According to HSEsol, tetragonal LaCoZnGa2 in I-4m2 (remark: without LO-TO splitting) has a top zone-centre optical mode of 215 cm-1.

According to DFT (LDA), PdIn in Pm-3m (+1.6% uniaxial strain along [110], other dimensions held) (remark: without LO-TO splitting) has a top zone-centre optical mode of 150 cm-1.